At the DFT-r2SCAN level, Sn2AlCa8 [No. 71] shows a field gradient Vzz (Al) of -1.10 ×10²¹ V/m², a field gradient's asymmetry (Al) of 0.30, a quadrupole coupling size (Al) of 3.88 MHz, a highest NQR line (Al) of 1.15 MHz, a field gradient Vzz (Sn) of -7.28 ×10²¹ V/m² and a field gradient's asymmetry (Sn) of 0.10. According to DFT-r2SCAN, SnPtTb [No. 62] has a field gradient Vzz (Sn) of 10.9 ×10²¹ V/m² and a field gradient's asymmetry (Sn) of 0.06. At the r2SCAN+rVV10 level, CdRa2Sb2 [No. 72] shows a field gradient Vzz (Ra) of -7.41 ×10²¹ V/m², a field gradient's asymmetry (Ra) of 0.88, a field gradient Vzz (Cd) of 0.74 ×10²¹ V/m², a field gradient's asymmetry (Cd) of 0.22, a field gradient Vzz (Sb) of -14.9 ×10²¹ V/m² and a field gradient's asymmetry (Sb) of 0.31. At the r2SCAN+rVV10 level, NaSn(C2O4)F·H2O [No. 2] shows a field gradient Vzz (F) of 8.45 ×10²¹ V/m² and a field gradient's asymmetry (F) of 0.52.